Within r2SCAN meta-GGA, the 14 Ga atoms in a-InGaZnO (In:Ga:Zn = 2:1:2) (pristine, quenched model 6) (remark: not checked against measurements; a learned potential made the glass) is found to have a standard deviation of per-atom Ga 1s binding-energy shifts in the initial-state approximation of 0.27 eV, a minimum initial-state Ga 1s binding energy shift relative to the mean of -0.62 eV and a ΔBE_max(Ga 1s) (initial-state approximation, referenced to the site average) of 0.40 eV.